Simulation summary

Formula; Space group; Case; Method; Zinc-67 nuclear quadrupole coupling constant (NQCC) [MHz]; Quadrupolar asymmetry parameter ηQ; net spin within the atom's Voronoi cell [electrons]; l = 0 projected spin population in the atom's PAW sphere [electrons]; d-projected spin magnetization within the atom's PAW sphere [electrons]
wurtzite ZnO; P6_3mc; Bi_Zn defect, charge +2, spin 1/2, about C3v symmetry, nucleus: Zn with 4 O at 1.92 to 2.05 Å, 2.05 Å from the atom with the most spin, mean of 6 alike; HSE06; 20.0; 0.39; 0.001; -0.001; 0.002